Computed values

| Crystal | Symmetry | Case | Functional | Remark | Total magnetic moment per atom [μB per atom] | experiment |
|---|---|---|---|---|---|---|
| VFe2Rh | #139 | - | DFT (r2SCAN) | doubtful | 1.08 | - |
| Ba3FeBi2O9 | #164 | applied [11-20]–[1-100] shear of +4.5% | DFT (r2SCAN) | - | 0.30 | - |
| Na2AuCoO4 | #8 | biaxially strained by -0.75% in the (100) plane | WC | - | 0.00 | - |
| ScZrCuZn | #99 | - | r²SCAN+D3(BJ) | - | 0.28 | - |
| Eu4SSe2Te | #65 | - | LDA+U+SOC | - | 3.48 | - |
| Li3UO4 | #139 | uniaxial strain ∥ [100]: +2% | PBEsol+SOC | - | 0.10 | - |
| K2MnCl4Br2 | #139 | biaxially strained by +1.2% in the (001) plane | DFT (LDA) | - | 0.33 | - |
| Rh2NiCu4 | #139 | cell parameters taken from Rh2NiZn4 | hybrid DFT (HSE06) | - | 0.33 | - |
| ScFeAu4 | #123 | - | DFT (LDA) | - | 0.50 | - |
| AgMnAlTe3 | #8 | - | PBEsol+SOC | not the ground state | 0.83 | - |
| CaMnAgGe2 | #22 | - | hybrid DFT (HSE06) | - | 0.86 | - |
| CaFe2Al3 | #123 | - | DFT (r2SCAN) | - | 0.76 | - |
| Ta2Ti2CN3 | #156 | - | SCAN | - | 0.20 | - |
| MnAu2 | #139 | - | r²SCAN+SOC | - | 1.40 | saturation moment per atom 1.13 μB (tetragonal, in a saturating field, field-induced ferromagnetic state, fields up to 300 kOe, pulsed-field magnetization) |
| Hf2VW | Fm-3m | on the lattice of Nb2VW | DFT (r2SCAN) | - | 0.70 | - |
| KRhF6 | R-3 | - | mBEEF | - | 0.25 | - |
| ScCo2Sn | Fm-3m | +1.5% biaxial strain in the (001) plane | MS1 | - | 0.41 | unstrained ScCo2Sn (Fm-3m): saturation moment per atom 0.255 μB (at 4.2 or 5 K) |
| ZrSc2Fe3Pt6 | #12 | - | DFT-PBEsol | - | 0.61 | - |
| VFeO3 | #146 | - | MS1 | - | 0.20 | VFeO3 (phase not stated): saturation moment per atom 0.03 μB (4.2 K, at 11 kG, weak net moment, vibrating coil magnetometer) |
| MnGaSn | #107 | - | DFT (r2SCAN) | - | 0.00 | - |
| TaCo | Pm-3m | - | DFT (LDA) | not the ground state | 0.00 | - |
| MnCoB | #46 | - | DFT-PBEsol | - | 0.73 | - |
| VCu3 | #221 | - | hybrid DFT (HSE06) | - | 0.98 | - |
| MnAg2AuS4 | I-42m | +1% biaxial strain in the (001) plane, other dimensions held | DFT (LDA) | - | 0.26 | - |